Calculated properties

Q: What does optB88-vdW//rev-vdW-DF2 give for SiH3Cl adsorbed on Si-terminated PtSi(011) (axes b < a < c) precovered with 3.8 CH2CHCH2 per nm² (cell cross-section 1.58 nm^2) (remark: the same calculation in rev-vdW-DF2 missed its lab check on clean surfaces)?
A: The adsorption energy (negative values indicate binding) is -0.48 eV and the change in E_ads with respect to the pristine surface (positive = less strongly bound) is -0.08 eV.

Q: What does optB88-vdW//rev-vdW-DF2 give for adsorbed Nb(CH3)3Cl2 on Si-terminated NbSi2(10-12) carrying 9.8 pre-adsorbed H per nm² (cell cross-section 1.53 nm^2) (remark: the same calculation in rev-vdW-DF2 missed its lab check on clean surfaces; the layer rearranges into a higher form than its reference, and a lower one may exist)?
A: The adsorption energy (negative values indicate binding) is -0.96 eV and the change in E_ads with respect to the pristine surface (positive = less strongly bound) is 0.60 eV.

Q: What does ωB97M-V//r²SCAN+rVV10 give for N2H4 on clean In0.5Ga0.5As(110) (not dissociated, surface concentration 0.69E14 cm-2) (remark: the same calculation in r2SCAN+rVV10 missed its lab check; the alloy is an ordered stand-in)?
A: The E_ads (negative for stable adsorption) is -1.37 eV.

Task: estimate the RPBE//rev-vdW-DF2 result for (CH3)2NNH2 adsorbed on Ir(111) precovered with 1.9 hfac per nm² (1.61 nm² cell, hfac: hexafluoroacetylacetonate) (remark: the same calculation in rev-vdW-DF2 missed its lab check on clean surfaces).
Answer: adsorption energy (negative values indicate binding) -0.21 eV

Q: What does rev-vdW-DF2 give for MoO2Cl2* on CO-precovered Mo(110), 10.7 CO nm⁻² (cell cross-section 1.12 nm^2) (remark: this method missed its lab check on clean surfaces; it may split as it lands)?
A: The adsorption energy (negative values indicate binding) is -1.37 eV and the change in E_ads with respect to the pristine surface (positive = less strongly bound) is 3.62 eV.

Q: What does r²SCAN+rVV10//rev-vdW-DF2 give for Co(iPr-amd)2 adsorbed on Si-terminated CoSi2(111) precovered with 0.7 iPr-amd per nm² (1.49 nm² cell, iPr-amd: N,N'-diisopropylacetamidinate) (remark: the same calculation in rev-vdW-DF2 missed its lab check on clean surfaces; may be bound too weakly, as this method favours another spin)?
A: The adsorption energy (negative values indicate binding) is -1.59 eV.

Task: estimate the rev-vdW-DF2//r²SCAN+rVV10 result for SiHCl3 on bare beta-Si3N4(0001) (not dissociated, surface concentration 0.67E14 cm-2) (remark: not checked against measurements; the surface is metastable, as it has a lower form; at best metastable, as a reacted form is lower in r2SCAN+rVV10).
Answer: E_ads (negative for stable adsorption) -2.92 eV

Q: What does rev-vdW-DF2//r²SCAN+rVV10 give for MoO2Cl2 adsorbed on Ge(111), with one H on each top Ge atom (coverage 0.80 per nm², intact) (remark: not checked against measurements)?
A: The E_ads (negative for stable adsorption) is -0.29 eV.